| compound | symmetry | method | result |
|---|---|---|---|
| LiCr5Te8 | F-43m | r2SCAN+rVV10 | nearest neighbours (Cr–Te) 2.64 Å; nearest neighbours (Li–Te) 2.66 Å |
| Ni₃Tl₂F₈ | C2/m | hybrid DFT (HSE06) | calculated least direct gap 4.97 eV; calculated band gap with spin-orbit coupling 4.59 eV |
| Mn₂SrAs₂ | I4/mmm | DFT (r2SCAN) | elastic constant (C11) 116 GPa; elastic constant (C12) 17.1 GPa; elastic constant (C13) 29.2 GPa; elastic constant (C33) 80.8 GPa; elastic constant (C44) 10.6 GPa; elastic constant (C66) 30.8 GPa |
| Nb3VIr4 | P2/m | DFT (r2SCAN) | volume 15 Å³ per atom |